Computed values

the aqueous equilibrium [Pb(H2O)6]²⁺ + Br⁻ ⇌ [PbBr(H2O)4]⁺ + 2 H2O
functional: ωB97M-V/SMD//B3LYP-D4 with 12 explicit outer waters
remark: this method missed its lab check; the method's mean absolute error on like measurements is 2.5 log units
log₁₀ K<sub>bind</sub> (25 °C): -0.5
Δ<sub>r</sub>G° at 25 °C: 2.7 kJ/mol

the aqueous equilibrium [Co(C3H4N2)2(H2O)4]²⁺ + C3H4N2 ⇌ [Co(C3H4N2)3(H2O)3]²⁺ + H2O, ligand, in any protonation state: imidazole
functional: LC-ωPBE-D3(BJ)/SMD//B3LYP-D4 with no outer waters
remark: the same calculation in ωB97M-V/SMD missed its lab check; the method's mean absolute error on like measurements is 10.4 log units
log₁₀ K<sub>bind</sub> (25 °C): 2.6

aqueous equilibrium [Ba(H<sub>2</sub>O)<sub>9</sub>]²⁺ + C<sub>2</sub>H<sub>4</sub>O<sub>7</sub>P<sub>2</sub>⁴⁻ ⇌ [Ba(C<sub>2</sub>H<sub>4</sub>O<sub>7</sub>P<sub>2</sub>)(H<sub>2</sub>O)<sub>4</sub>]²⁻ + 5 H<sub>2</sub>O, ligand, in any protonation state: 1-hydroxyethane-1,1-diphosphonate
functional: ωB97M-V/SMD//B3LYP-D4 with no outer waters
remark: this method missed its lab check; the method's mean absolute error on like measurements is 9.3 log units
log₁₀ K<sub>bind</sub> (25 °C): 17.7
Δ<sub>r</sub>G° at 25 °C: -100.8 kJ/mol